Calculated properties

According to r2SCAN, Ba2Mg3Zn2 in C2/m has a shear modulus G of 12.2 GPa, a Young's modulus E of 31.7 GPa, a Poisson's ratio of 0.30, a calculated density of 3.82 g/cm^3, a B of 26.0 GPa and a universal anisotropy of 1.5.
At the r2SCAN level, Sr2Pd4AlGe3 in P-4m2 shows a shear modulus G of 32.2 GPa, a Young's modulus E of 86.5 GPa, a Poisson's ratio of 0.34, a calculated density of 7.13 g/cm^3, a B of 92.0 GPa and a universal anisotropy of 0.73.
At the r2SCAN level, Y4MgZnAl2 in R-3m shows a shear modulus G of 42.0 GPa, a Young's modulus E of 103 GPa, a Poisson's ratio of 0.22, a calculated density of 4.31 g/cm^3, a B of 61.7 GPa and a universal anisotropy of 1.3.
At the r2SCAN level, Ba12AgAu6 in Im-3 shows a shear modulus G of 4.1 GPa, a Young's modulus E of 11.2 GPa, a Poisson's ratio of 0.36, a calculated density of 6.04 g/cm^3, a B of 13.8 GPa and a universal anisotropy of 2.3.
According to r2SCAN, YMg5Ag in Cmcm has a shear modulus G of 24.2 GPa, a Young's modulus E of 62.1 GPa, a Poisson's ratio of 0.28, a calculated density of 3.31 g/cm^3, a B of 47.3 GPa and a universal anisotropy of 1.6.
At the r2SCAN+rVV10 level, RuC4O4F6 in P-1 shows a shear modulus G of 8.3 GPa, a Young's modulus E of 20.9 GPa, a Poisson's ratio of 0.27, a calculated density of 2.98 g/cm^3, a B of 13.4 GPa and a universal anisotropy of 4.8.
At the r2SCAN level, SrCaAl2 in Amm2 shows a shear modulus G of 19.0 GPa, a Young's modulus E of 47.6 GPa, a Poisson's ratio of 0.25, a calculated density of 2.40 g/cm^3, a B of 31.2 GPa and a universal anisotropy of 1.6.
According to r2SCAN, CuNiIrS4 in Imma has a shear modulus G of 49.8 GPa, a Young's modulus E of 131 GPa, a Poisson's ratio of 0.31, a calculated density of 6.43 g/cm^3, a B of 118 GPa and a universal anisotropy of 0.12.
According to r2SCAN, ZrAg3 in Pmmn has a shear modulus G of 37.6 GPa, a Young's modulus E of 102 GPa, a Poisson's ratio of 0.36, a calculated density of 9.43 g/cm^3, a B of 120 GPa and a universal anisotropy of 0.58.
At the r2SCAN level, ZnVO3F in P2_1/m shows a shear modulus G of 42.5 GPa, a Young's modulus E of 115 GPa, a Poisson's ratio of 0.35, a calculated density of 4.66 g/cm^3, a B of 123 GPa and a universal anisotropy of 1.2.
According to r2SCAN, Co6NiP4 in P-6m2 has a shear modulus G of 96.3 GPa, a Young's modulus E of 254 GPa, a Poisson's ratio of 0.32, a calculated density of 7.54 g/cm^3, a B of 231 GPa and a universal anisotropy of 0.04.
According to r2SCAN, Ni3Pt2Al4 in C2/m has a shear modulus G of 66.6 GPa, a Young's modulus E of 179 GPa, a Poisson's ratio of 0.34, a calculated density of 9.68 g/cm^3, a B of 188 GPa and a universal anisotropy of 1.9.